DFT results

DFT (r2SCAN) predicts that a La_Zr-Cl_O pair in m-ZrO2 (most favourable atomic arrangement for each defect charge) (remark: not checked against measurements) has a trace of the relaxation volume tensor for q = -1, E_F at the VBM of 17.4 Å³ and a defect relaxation volume in charge state -1 at E_F = E_CBM of 17.3 Å³.
r²SCAN+rVV10 gives the ligand transfer F* + Al(CH3)3 → CH3* + AlF(CH3)2, which hands CH3 to a top Hf atom (originally bonded to 6 F; already with 1 CH3 in place of as many F) on HfF4 surface with (100) orientation (surface area of 1.52 nm² per cell) (remark: not checked against measurements) an E_ads of the reactant prior to reaction (more negative = stronger binding) of -1.20 eV, an E(adsorbed products) − E(separated reactants) of -1.40 eV and a reaction energy with the surface in its lowest-energy configuration found, separated reactants to separated products of 0.46 eV.
transition-state theory with Eckart tunneling on r²SCAN-D4//ωB97X-D3(BJ) predicts that the gas-phase abstraction Ru(acac)3 + H → Ru(CH3C(O)CHC(CH2)O)(acac)2 + H2 (acac: acetylacetonate) (remark: not checked against measurements) has a log10 of the bimolecular rate constant in cm³/(molecule·s) at 100 °C (high-pressure limit) of -10.2, a log10 of the bimolecular rate constant in cm³/(molecule·s) at 200 °C (high-pressure limit) of -10.3, a log10 of the bimolecular rate constant in cm³/(molecule·s) at 300 °C (high-pressure limit) of -10.3 and a log10 of the bimolecular rate constant in cm³/(molecule·s) at 400 °C (high-pressure limit) of -10.3.
LAK on r²SCAN geometries predicts that a Ga atom (bonded to 4 O at 1.85 to 1.88 Å) in amorphous multicomponent oxide with In, Ga and Zn cations in a mole ratio of 1:3:2 (pristine, quenched model 6) (remark: such values missed their lab check; a learned potential made the glass) has a gallium-71 quadrupolar coupling C_Q of -11.4 MHz.
optB88-vdW on rev-vdW-DF2 geometries gives an ordered monolayer of the sulfonic acid C6H6O3S (R-SO3H → RSO3* + ½ H2, R = phenyl) on bare Ni(111) (3.85 molecules per nm², 2 per cell) (remark: not checked against measurements; uncertain by about 0.2 μB) a coating-induced spin moment change of the ferromagnetic slab of 0.2 μB per molecule.
hybrid DFT (HSE06) predicts that fluorine substituting for oxygen in amorphous InGaZnO4 with a low density of 5.53 g/cm³ (E_F = E_CBM, chemical potentials from ½F2 and ½O2, O site with bonds of 1.90 Å to Ga, 2.02 and 2.12 Å to Zn and 2.11 Å to In before substitution) (remark: a learned potential made the glass; not checked against measurements; one site in one model; it settled at another place or with other bonds) has an energy of formation for charge state +1 of -1.06 eV.
HSE06 on r²SCAN geometries gives an O atom (bonded to 4 Ga; 3.62 Å from the defect) at interstitial H (charge +1; as a hydroxyl; nearest metals Ga at 2.4 Å, Ga at 2.4 Å, Ga at 2.8 Å, Zn at 3.0 Å and Ga at 3.1 Å) in amorphous multicomponent oxide with In, Ga and Zn cations in a mole ratio of 1:4:1 (remark: such values missed their lab check; a learned potential made the glass) an electric quadrupole coupling constant C_Q of the O-17 nucleus of 3.16 MHz.
rev-vdW-DF2//r²SCAN+rVV10 predicts that the ligand transfer F* + Htfac → tfac* + HF (tfac = trifluoroacetylacetonate), which hands tfac to a top Ga atom (originally bonded to 3 F and 2 O) on fluorinated β-Ga2O3(010), with 11.6 F per nm² (1.37 nm² cell) (remark: not checked against measurements; the surface is metastable, as it has a lower form) has an E_ads of the reactant prior to reaction (more negative = stronger binding) of -1.42 eV, a reaction energy at infinite separation of both reactants and products of -0.45 eV and a reaction energy with the surface in its lowest-energy configuration found, separated reactants to separated products of -0.59 eV.